DFT results

r2SCAN+D3(BJ) predicts that SiBr₄ (space group P2₁/c) (+0.5% biaxial strain in the (100) plane) has an electron band mass of 0.73 m_e. LDA gives Cd₅Mg₃Te₈ (space group Pm) an electron band mass of 0.10 m_e.